| Compound | Space group | Case | Method | Result |
|---|---|---|---|---|
| VMo2TaC4 | R3m | -3% biaxial strain in the (10-10) plane | revPBE | DOS near E_F (about ±0.2 eV) 0.490 states/eV per atom |
| trigonal Ag₂LiH₆ | #150 | +3% (101̄0) biaxial strain, out-of-plane dimension fixed | LDA | DOS near E_F (about ±0.2 eV) 0.111 states/eV per atom; total energy per atom referenced to zero strain 5.142 meV/atom; mean in-plane normal stress in the tension-positive convention 3.083 GPa |
| cubic YH₂ | #225 | same cell size and shape as LaH₂ | TPSS | DOS near E_F (about ±0.2 eV) 0.278 states/eV per atom; avg. Fermi velocity v_F 5.671 10⁵ m/s |
| cubic IrPtGe | #216 | - | r2SCAN+rVV10 | DOS near E_F (about ±0.2 eV) 0.298 states/eV per atom; avg. Fermi velocity v_F 10.35 10⁵ m/s |